Calculated properties

With Stillinger-Weber (force field), we obtain for tetragonal ordered Cd0.5Hg0.25Zn0.25S [P-4m2] a lowest optical-branch frequency at the BZ center (negative for an imaginary mode) of 63.69 1/cm. Calculations on tetragonal Ti2VIr2CuGa2 [P-4m2] with r2SCAN yield a lowest optical-branch frequency at the BZ center (negative for an imaginary mode) of 82.04 1/cm. With PBEsol, we obtain for orthorhombic V2Pt [Fmmm] a lowest optical-branch frequency at the BZ center (negative for an imaginary mode) of 132.1 1/cm. Calculations on tetragonal LaAg2Al2 [I4/mmm] (-0.75% equibiaxial strain in (110)) with r2SCAN yield a lowest optical-branch frequency at the BZ center (negative for an imaginary mode) of 58.93 1/cm. Calculations on HRhS2 [Pmn21] (+2% biaxial strain in the (010) plane) with rVV10 yield a lowest optical-branch frequency at the BZ center (negative for an imaginary mode) of 94.03 1/cm. With PBEsol, we obtain for inverse Heusler Fe2CoSi [F-43m] (+0.75% biaxial strain in the (001) plane) a lowest optical-branch frequency at the BZ center (negative for an imaginary mode) of 264.1 1/cm. With PET-OMat-S (machine-learned potential), we obtain for trigonal CoPdAu2In [P3m1] (remark: not the ground state) a lowest optical-branch frequency at the BZ center (negative for an imaginary mode) of 72.42 1/cm. With r2SCAN, we obtain for rhombohedral ordered CdS0.25Se0.25Te0.5 [R3m] (-1% equibiaxial strain in (0001)) a lowest optical-branch frequency at the BZ center (negative for an imaginary mode) of 23.18 1/cm. With r2SCAN, we obtain for Nb4B2SnO [P-6m2] a lowest optical-branch frequency at the BZ center (negative for an imaginary mode) of 59.94 1/cm. Calculations on cubic Sr2RuH6 [Fm-3m] ((001)-plane biaxial strain: +3%, cell clamped out of plane) with r2SCAN yield a lowest optical-branch frequency at the BZ center (negative for an imaginary mode) of 121.6 1/cm, a ⟨ε∞⟩ of 3.914, a static refractive index n(0) averaged over directions of 1.978 and a birefringence (ne − no) of -0.008. With HSE06, we obtain for tetragonal ordered Hf0.5Zr1.5Ag [P4mm] a lowest optical-branch frequency at the BZ center (negative for an imaginary mode) of 68.72 1/cm. With r2SCAN, we obtain for cubic Ba2OsInO6 [Fm-3m] (remark: not the ground state) a lowest optical-branch frequency at the BZ center (negative for an imaginary mode) of 61.99 1/cm. Calculations on monoclinic PdAu4Sn [C2/m] (+1.5% equibiaxial strain in (010)) with PBEsol yield a lowest optical-branch frequency at the BZ center (negative for an imaginary mode) of 44.53 1/cm. With PET-MAD-S 1.6 (machine-learned potential), we obtain for orthorhombic CdLaY [Cmcm] a lowest optical-branch frequency at the BZ center (negative for an imaginary mode) of 45.44 1/cm. Calculations on monoclinic Ag2PbSnS2Se2 [C2] with PET-MAD-S 1.6 (machine-learned potential) yield a lowest optical-branch frequency at the BZ center (negative for an imaginary mode) of 32.57 1/cm. With PBEsol, we obtain for tetragonal Al3N2P [I-4m2] a lowest optical-branch frequency at the BZ center (negative for an imaginary mode) of 172.4 1/cm.